crystal & symmetry & system & functional & result \\
\hline
TiMnRhGe & F-43m & - & DFT-PBEsol & computed minimum direct band gap 0.200 eV \\
Cs2 Li1 Na1 S2 & #115 & - & DD-PBE0 & computed minimum direct band gap 4.369 eV \\
SrV2O6 & C2/m & - & DD-r²SCANH+SOC & computed minimum direct band gap 5.980 eV \\
Mg3 Se1 Te3 Zn1 & #8 & - & DFT-HSE06 & computed minimum direct band gap 2.503 eV; reciprocal of the direction-averaged inverse hole effective mass 0.418 m0 \\
Cs1 Ge2 H6 Na1 & #6 & - & DFT-HSE06 & computed minimum direct band gap 3.080 eV \\
Al6 B1 Ga1 N8 & #216 & at a pressure of 1.5 GPa & DFT-HSE06 & computed minimum direct band gap 4.500 eV \\
PbCd2ZnSe4 & Pm & +2.4% biaxial strain in the (001) plane, other dimensions held & DFT-HSE06 & computed minimum direct band gap 1.962 eV; strain energy 7.755 meV per atom; mean in-plane stress σ$_{∥}$ (positive = tensile) 1.724 GPa \\
Bi2 Ca2 O7 & #2 & - & r²SCAN+rVV10 & computed minimum direct band gap 1.312 eV \\
Al3 As3 In1 Sb1 & #6 & - & HISS & computed minimum direct band gap 1.761 eV; reciprocal of the direction-averaged inverse hole effective mass 0.266 m0 \\
CsKAs2O4 & C2 & on the lattice of CsKSb2O4 & r²SCANh & computed minimum direct band gap 3.575 eV \\
Cs1 F6 Hf1 K1 & #149 & - & DFT-HSE06 & computed minimum direct band gap 8.812 eV \\
As5 In4 Y1 & #119 & - & DFT-r2SCAN & computed minimum direct band gap 0.551 eV \\
Cd4 S2 Se3 Zn1 & #44 & - & DD-RSH-CAM & computed minimum direct band gap 2.184 eV \\
Ba3 Be1 N2 O1 & #123 & - & B3LYP & computed minimum direct band gap 1.954 eV \\
Mg1 Sr4 Te5 & #139 & - & r²SCAN+rVV10 & computed minimum direct band gap 1.898 eV \\
Br2 Cl1 K3 & #164 & - & DFT-HSE06 & computed minimum direct band gap 5.709 eV \\